aluminum fluoride oxide (space group P-6m2); r²SCAN; calculated smallest direct gap: 5.54 eV
CaBiFeTiO<sub>6</sub> (space group R3); r2SCAN+U; calculated smallest direct gap: 2.43 eV; calculated band gap in the presence of spin-orbit coupling: 2.26 eV
Ag<sub>2</sub>HgThTi<sub>4</sub>O<sub>12</sub> (space group Immm); r2SCANh; calculated smallest direct gap: 1.84 eV; calculated band gap in the presence of spin-orbit coupling: 1.82 eV; theoretical density: 7.57 g/cc; decomposition energy ΔE<sub>d</sub> (compound minus competing phases): 49 meV/atom
HgZnGeTe<sub>4</sub> (space group I-4); HSE; calculated smallest direct gap: 1.58 eV
NaCuS (space group R3m); HSE06+D3; calculated smallest direct gap: 1.44 eV; theoretical density: 3.57 g/cc; decomposition energy ΔE<sub>d</sub> (compound minus competing phases): 156 meV/atom
dirhodium trioxide (space group Ia-3); HSE; calculated smallest direct gap: 2.06 eV; theoretical density: 7.87 g/cc; decomposition energy ΔE<sub>d</sub> (compound minus competing phases): 142 meV/atom; vs observed: Rh2O3 (III, Pbca): band gap = 1.2 eV; Rh2O3 (phase not stated): density = 8.2 g/cm³
LaGeTaO<sub>6</sub> (space group P312); HSE; calculated smallest direct gap: 5.12 eV; calculated band gap in the presence of spin-orbit coupling: 5.07 eV
Cd3ZnS4 (space group I-42m); r2SCAN+rVV10; calculated smallest direct gap: 1.71 eV